amorphous mixed oxide of indium, gallium and zinc in the atomic proportions 2:1:3, O atom (bonded to 1 In, 1 Ga and 2 Zn; 3.22 Å from the defect) at an O vacancy (charge 0; the missing O was bonded to 2 In and 1 Zn; nearest metals Zn at 1.3 Å, In at 2.1 Å, In at 2.2 Å, Ga at 2.9 Å and Ga at 3.0 Å) by r2SCAN meta-GGA (remark: such values missed their lab check; a learned potential made the glass) -> quadrupole coupling C_Q of ¹⁷O 2.04 MHz, field-gradient asymmetry η 0.23
nitrogen ingress at the stepped (321) face of molybdenum, adsorbed nitrogen at 5.4 atoms per nm² (3 per cell), only the most loosely bound atom leaving the adlayer, from its most favorable surface site to its most favorable site at most 2.15 Å below the surface by rev-vdW-DF2 (remark: not checked against measurements; a whole plane shifted sideways, so it may depend on the slab's size; the highest saddle may be that of a move along the surface; the saddle leads to a state with another adatom moved) -> overall barrier (without zero-point energy) 1.76 eV, zero-point correction to the barrier -0.02 eV, rate prefactor (300 °C) 7.5e+12 s⁻¹
aqueous reaction of the F⁻ ion with B(OH)2-OSi(OH)3 (a cluster representing borosilicate glass) that breaks the B-O bond, associative path, 1 extra explicit water, 1 M etchant by ωB97M-V/SMD//B3LYP-D4 (remark: this method missed its lab check; the change with temperature is unreliable; with so few waters the barrier may be far off) -> Gibbs energy barrier at 80 °C (largest rise from the reactants or any minimum reached first) 76.7 kJ/mol, log10 of the Eyring rate per bond in s⁻¹ (80 °C, 1 mol/L of etchant) 1.5
GaP (gallium monophosphide), (Cd_Ga + Zn_Ga) complex, charge -1, spin 1/2, about Cs symmetry, nucleus: P with 4 Ga at 2.35 to 2.37 Å, 3.73 Å from the atom with the most spin, mean of 2 alike by r²SCAN on HSE06 geometries -> net spin on the atom (in its Voronoi cell) 0.026 electrons
Ti2N (dititanium nitride) (space group P4_2/mnm), (101) surface, anti-rutile-type structure, 15.5 Å slab, relaxed in the 1×1 cell, cut between atomic planes 1.05 Å apart, with Ti outermost on both sides, for the outermost Ti atom by r2SCAN meta-GGA (remark: r2SCAN probably overstates the clean faces' magnetism) -> outward displacement from the bulk site -0.20 Å, lateral displacement from the bulk site 0.12 Å, Bader charge 0.69 e, shortest Ti-N distance 2.009 Å, atomic magnetic moment 0.80 μB
a Si dangling bond (backed by two N and one O) near the interface of SiO2 on Si3N4, 0.7 Å into the amorphous Si3N4 from interface 2, total charge +1, reaction: Si-H → bare Si + H on a nearby anion by r²SCAN + harmonic transition-state theory (remark: one path at one site in one model; only H's modes are counted; no tunnelling; not checked against measurements) -> kinetic isotope effect on the reverse rate, hydrogen over deuterium (at 125 °C) 4.2, kinetic isotope effect on the reverse rate, hydrogen over deuterium (at 400 °C) 2.5
clean monoclinic HfO2(001) slab, surface Hf atom (bonded to 6 O, and to Cl of the adsorbate; 1.1 Å below the adsorbate-free surface's top heavy atom) beside intact adsorbed HfCl4, adsorbate coverage of 0.95 per nm² by PBEsol ΔSCF on r²SCAN+rVV10 geometries (remark: its lab check passed, but had no case like this; the surface is metastable, as it has a lower form; partly dissociated, with a bond stretched by over 18%; its calibration, in a metal, may not carry over; a bond of the surface opens; less sure for a transition metal in a compound) -> core-level Hf 4f7/2 binding energy (from the vacuum level of the adsorbate-free surface, calibrated to one measured line) 21.90 eV
Ga_Zn-doped cubic ZnS (F-43m) at 6.25% Zn-site occupancy (1.6×10^21 cm^-3), regularly spaced neutral dopants, constrained to the pristine r2SCAN cell, no SO coupling by TASK on r²SCAN geometries (remark: not checked against measurements; the conduction band edge is ill-defined) -> shift on doping of the lowest level into which the conduction band edge splits (majority spin) -1.158 eV, spectral weight of the lowest level into which the conduction band edge splits (majority spin) 34 %, shift on doping of the second-lowest level into which the conduction band edge splits (majority spin) 0.313 eV, spectral weight of the second-lowest level into which the conduction band edge splits (majority spin) 64 %
GaN (gallium mononitride), (B_Ga + N_i) complex, charge state +2, Cs symmetry by HSE06 at r²SCAN's lattice -> mean distance from N to 2 N neighbours (for the defect's N) 1.388 Å, mean distance from B to 3 N neighbours (for the defect's B) 1.460 Å
CH2OH adsorbed on the (0001) face of ruthenium with an existing adlayer of 2.5 acac/nm², 1.59 nm² cell, acac: acetylacetonate by RPBE//rev-vdW-DF2 (remark: the same calculation in rev-vdW-DF2 missed its lab check on clean surfaces) -> formation energy (against CH4(g), H2O(g) and H2(g)) 1.70 eV
monoclinic zirconium(IV) oxide (space group P2_1/c), (Al_Zr + C_O) complex, charge +2, spin 1/2, on the O site with 3 Zr at a mean 2.09 Å, about C1 symmetry, nucleus: Zr with 7 O at 2.03 to 2.36 Å, 3.41 Å from the atom with the most spin by DD-PBE0 on HSE06 geometries (remark: the isotropic part lacks core polarization) -> axial ⁹¹Zr hyperfine coupling b (A∥ = a + 2b) -1.08 MHz
InGaZnO4 (R3m) with Ge on 11.1% of the Zn sites (1.4×10²¹ cm⁻³), crystal with Ga and Zn in separate layers, periodic array of neutral dopants, at the undoped r2SCAN lattice, site symmetry m, no spin-orbit coupling by HSE06 on r²SCAN geometries (remark: not checked against measurements) -> Fermi level above the conduction band edge (undoped host with as many electrons in rigid bands) 1.896 eV, density of states at the Fermi level (undoped host with as many electrons in rigid bands) 3e+21 per eV per cm³
gas-phase ion-pair formation e⁻ + SiBr(NMe2)2 → SiBr(NMe2)⁻ + NMe2⁺ (rearranged) + e⁻ by ωB97M-V//ωB97X-D3(BJ) (remark: not checked against measurements) -> thermochemical threshold energy at 0 K 7.25 eV
zincblende Si0.5Ge0.5, Mn_Si center, an ordered alloy, charge +1, spin 1, about Td symmetry, nucleus: Si with 4 Ge at 2.40 Å, 6.79 Å from the atom with the most spin, mean of 12 alike by DD-PBE0 on HSE06 geometries (remark: may be spin-contaminated; the isotropic part lacks core polarization) -> isotropic ²⁹Si hyperfine coupling a -0.28 MHz, axial ²⁹Si hyperfine coupling b (A∥ = a + 2b) 0.21 MHz
single Ca atom on freestanding 1T-HfS2 monolayer with two S vacancies at nearest sites on opposite faces, adsorbed state, 46-atom supercell of the sheet by HSE06+rVV10 on r²SCAN+rVV10 geometries (remark: the spin state depends on the k-mesh) -> highest filled level relative to the vacuum (on the atom's side) -4.13 eV, lowest empty level relative to the vacuum (on the atom's side) -3.84 eV
reaction MnH(CO)4(g) → Mn(CO)4(g) + H(g) by CCSD(T)//ωB97X-D3(BJ) (remark: not checked against measurements; some of this molecule's thresholds have a large triples correction; a ground state's spin is unsure) -> bond dissociation energy at 0 K 2.99 eV